Calculated properties

We ran r2SCAN+rVV10+SOC on Sc4AsSb2Bi in P2/m (-2.4% biaxial strain in the (001) plane) and found that its average DOS within approximately ±0.2 eV of the Fermi level is 0.168 states/eV per atom.
We ran optB88-vdW+U on VTe2 in P-6m2 (+1% biaxial strain in the (0001) plane) and found that its net magnetization is 0.5 μB per atom.
We ran DFT (PBEsol) on BaMgCu in #129 and found that its c$_{33}$ is 17.02 GPa, its c$_{44}$ is 12.78 GPa, its Poisson's ratio (Hill) is 0.255, its longitudinal acoustic velocity (polycrystalline average) is 2.777 km/s, its polycrystalline transverse sound velocity is 1.593 km/s and its Debye characteristic temperature from elastic data is 172.9 K.
When LuAl$_{2}$Si$_{2}$ in #164 ((0001) in-plane biaxial strain of +1.6%) is calculated with PET-OMat-S (machine-learned potential), the strain-induced change in total energy is 4.719 meV/atom and the average in-plane stress (tensile positive) is 2.441 GPa.
When LaCuSe$_{2}$ in #51 (lattice parameters set to LaCuS$_{2}$ values) is calculated with MS0, the theoretical E$_{gap}$ is 0.2 eV.
When ZrRhP in #216 is calculated with BLYP, the c$_{44}$ is 66.20 GPa, the Poisson's ratio (Hill) is 0.339, the longitudinal acoustic velocity (polycrystalline average) is 5.684 km/s, the polycrystalline transverse sound velocity is 2.803 km/s and the Debye characteristic temperature from elastic data is 351.8 K.
When CuZr$_{2}$N in #166 is calculated with LAK (remark: doubtful: it includes the strain energy of another functional's geometry), the formation energy per atom is -0.9 eV/atom.
When TiPdGe in F-43m is calculated with GW (G₀W₀@PBE), the theoretical smallest valence-to-conduction band gap at the same k-point is 1.867 eV.
When In$_{3}$AlAsSb$_{3}$ in #38 is calculated with rVV10, the formation energy per atom is -0.1 eV/atom.
When In2SeBrCl3 in Fmm2 is calculated with SCAN+rVV10, the formation energy per atom is -0.7 eV/atom.
When AlN in F-43m is calculated with HSE06+BSE, the refractive index n at 589 nm with electron-hole interaction is 2.274. As measured, AlN (P63mc) has a refractive index of 2.15 (at 413.3 nm).
We ran DFT (PBEsol) on Ba3SSe2 in Immm (on the lattice of Sr3SSe2) and found that its theoretical E$_{gap}$ is 1.4 eV.
We ran GFN1-xTB (tight binding) on Ga$_{4}$AlP$_{2}$As$_{3}$ in #160 ((0001) in-plane biaxial strain of +3%) (remark: without LO-TO splitting) and found that its maximum zone-center phonon frequency (no LO-TO splitting) is 345 cm⁻¹.
We ran r2SCAN meta-GGA on CuAl$_{4}$ in #166 and found that its average DOS within approximately ±0.2 eV of the Fermi level is 0.356 states/eV per atom, its free-carrier plasma energy averaged over all directions is 8.684 eV, its bare in-plane plasma frequency ω$_{p}$,ab is 8.795 eV, its ω$_{p}$ ∥ c is 8.457 eV, its direction-averaged resistivity scaling figure of merit (ρ$_{0λ}$) is 7.807 10⁻¹⁶ Ω m² and its bulk resistivity × MFP, basal plane is 7.702 10⁻¹⁶ Ω m².
We ran WC on ZnSiN$_{2}$ in #122 (remark: doubtful: it includes the strain energy of another functional's geometry) and found that its formation energy per atom is -0.9 eV/atom.
When Rb$_{2}$In$_{2}$SiGe$_{3}$O$_{12}$ in #1 is calculated with HISS+SOC, the theoretical smallest valence-to-conduction band gap at the same k-point is 5.530 eV.
We ran r2SCAN meta-GGA on Co$_{2}$ZrGe$_{2}$ in #139 ((110) in-plane biaxial strain of +0.8%) and found that its mean atomic volume is 15 Å³ per atom.
When Tl2TeS4 in I4/m is calculated with HSE06 hybrid DFT, the theoretical E$_{gap}$ is 1.7 eV.
We ran r2SCAN meta-GGA on YAl$_{2}$CNO in #166 and found that its reciprocal of the direction-averaged inverse hole effective mass is 0.452 mₑ.
When CuScTe$_{2}$ in #122 is calculated with DFT-LDA (remark: doubtful), the reciprocal of the direction-averaged inverse hole effective mass is 1.701 mₑ.
We ran HSE06+D3(BJ) on BiInSb$_{2}$S$_{6}$ in #160 and found that its theoretical smallest valence-to-conduction band gap at the same k-point is 1.154 eV.
We ran r2SCAN meta-GGA on Y$_{3}$Sc$_{2}$InN$_{6}$ in #123 and found that its electron band mass is 0.27 mₑ.
When BeSiP$_{2}$ in #33 is calculated with SevenNet-0 (machine-learned potential) (remark: without LO-TO splitting), the maximum zone-center phonon frequency (no LO-TO splitting) is 510 cm⁻¹.
We ran HSE06 hybrid DFT on Ta3RhPt2 in P4/mmm and found that its average DOS within approximately ±0.2 eV of the Fermi level is 0.493 states/eV per atom.
When SnSi$_{8}$C in #160 is calculated with r2SCAN meta-GGA (remark: without LO-TO splitting), the maximum zone-center phonon frequency (no LO-TO splitting) is 734 cm⁻¹.
When SnSi$_{7}$ in #115 ((001) in-plane biaxial strain of -1.2%) is calculated with HSE06 hybrid DFT, the theoretical smallest valence-to-conduction band gap at the same k-point is 0.954 eV.
When LuMoO$_{4}$Br in #2 (-1.6% uniaxial deformation along [001]) is calculated with r2SCAN meta-GGA, the theoretical smallest valence-to-conduction band gap at the same k-point is 2.297 eV.
When CdInPSe in #160 is calculated with GAM, the mean atomic volume is 29 Å³ per atom.
When Sr$_{2}$PtAl in #160 (uniaxially strained by +2% along [11$\bar{2}$0], zero transverse strain) is calculated with r2SCAN meta-GGA (remark: without LO-TO splitting), the maximum zone-center phonon frequency (no LO-TO splitting) is 287 cm⁻¹.
When Cu2GaBTe4 in I-4 (+1% uniaxial strain along [100], other dimensions held) is calculated with DFT (PBEsol) (remark: doubtful), the average electronic part of the relative permittivity is 13.28 and the mean long-wavelength refractive index is 3.644.
We ran vdW-DF3-opt2 on CrF$_{6}$ in #148 (at p = 4 GPa) (remark: without LO-TO splitting) and found that its maximum zone-center phonon frequency (no LO-TO splitting) is 707 cm⁻¹.
When SnGe$_{3}$ in #63 is calculated with r2SCAN meta-GGA, the a is 8.356 angstrom, the cell length b is 11.84 angstrom, the c is 4.169 angstrom, the density ρ is 5.422 g/cm3 and the avg. NN distance r$_{NN}$ is 2.499 angstrom.